First-principles data

When a neutral Mg-on-In antisite (next to 4 In and 8 Mg) in Mg4In3Ga2 [C2/m] (36-atom cell) is calculated with DFT-HSE06, the DOS within ~0.4 eV of EF is 0.331 states/eV per atom.

We ran PET-OMAD-S (machine-learned potential) on In1 La1 Ru1 [P6̄2m] and found that its B0 is 94 GPa.

We ran PBEsol+DMFT on a neutral vacancy on the Mo sublattice (v_{Mo}) (site 1 of 2) in Mo2 S8 Ta1 V1 [Pmm2] (24 atoms per supercell) and found that its largest lasting magnetic moment of any d shell in the paramagnetic regime is 0.342 Bohr magnetons and its largest instantaneous d-shell magnetic moment is 1.768 Bohr magnetons.

We ran vdW-DF3-opt2 on Ga substituting for Al in BaPd2Al [R-3m] (1 in 8) and found that its DOS within ~0.4 eV of EF is 0.459 states/eV per atom.

We ran DFT-HSE06 on Ag1 Au2 [I4/mmm] and found that its computed VBM–CBM gap is 0.00 eV.

We ran MS-B86bl on the (110) surface of C1 Hf1 N2 Zr2 [I4/mmm] (6.9 Å thick film) and found that its work function is 2.33 eV.

We ran DFT (LDA) on As4 Ga8 P1 Sb3 [Cm] and found that its computed HOMO-LUMO gap is 0.129 eV.

We ran DFT-r2SCAN on the (001) surface of C3 Nb2 Y2 [C2/m] (10.9 Å thick film) and found that its γ_surf is 1.75 J/m².

We ran HISS on L12 NbRu₃ and found that its DOS within ~0.4 eV of EF is 0.824 states/eV per atom.

When an Al substitutional on B (AlB) (site 3 of 3) in B3 Ti2 [C2/c] (1-in-30 replacement) is calculated with HSE12, the DOS within ~0.4 eV of EF is 0.192 states/eV per atom.

We ran B1WC on Al4 S3 Se1 Te2 [Cm] and found that its computed VBM–CBM gap is 3.52 eV.

When an I substitutional on Se (ISe) (site 5 of 5) in Hf3 Pt2 Se10 [C2/m] (doped with 5% iodine) is calculated with r2SCAN+D3(BJ), the a-axis length is 13.87 angstrom, the unit cell dimension b is 3.748 angstrom, the c-axis lattice parameter is 14.15 angstrom and the relative variation of the volume per atom is 1.266 %.

When a neutral vacancy on the P sublattice (VP) (site 2 of 3) in As3 Nb8 P5 [Cmm2] (32 atoms per supercell) is calculated with DFT-r2SCAN, the DOS within ~0.4 eV of EF is 0.355 states/eV per atom.

When a Hf substitutional on W (HfW) in 2H-WSe₂ [P6₃/mmc] (1-in-8 replacement) is calculated with SevenNet-0 (machine-learned potential) (remark: doubtful: it includes the strain energy of another functional's geometry), the substitutional energy is -1.21 eV.

When a neutral O vacancy (1-fold site) in CaNi2P2O8 [R-3] (52-atom cell) is calculated with r2SCAN+rVV10, the total magnetic moment per cell is 0.000 Bohr magnetons and the largest local spin magnetic moment μ_spin is 1.703 Bohr magnetons.

We ran DFT-HSE06 on an O substitutional on F (OF) (site 1 of 2) in Ba2 Cd1 F2 Se2 [P4̄m2] (1-in-8 replacement) and found that its computed widest gap in the density of states around EF is 2.846 eV and its computed HOMO-LUMO gap is 0.000 eV.